Computed values

According to ωB97X-D3(BJ), the gas-phase oxidative addition Mo(C6H6)(CO)2 + H2O → MoH(C6H6)(OH)(CO)2 (remark: the path may end in a higher isomer of the product) has a Hirshfeld charge on Mo in the product of 0.36 e. At the ωB97X-D3(BJ) level, the gas-phase reaction MoCp2 + Si(OH)(OSiH3)3 → MoH(OSi(OSiH3)3)Cp2 (second reactant: a molecular model of a lone silanol; surface modeled: silica) shows a Hirshfeld charge on Mo in the product of 0.51 e. According to ωB97X-V, the gas-phase addition MoOCl4 + SiH3N(CH3)2 → Mo(N(CH3)2)(SiH3O)Cl4 has a Hirshfeld charge on Mo in the product of 0.79 e and a Hirshfeld charge on Si in the product of 0.40 e.